Formula & Space group & Case & Functional & Density of electronic states g(E) within roughly 0.2 eV on either side of the Fermi level [states/eV per atom] \\
\hline
B20 NiSi & P213 & (001) surface, 4.5 Å film & PBE & 0.348 \\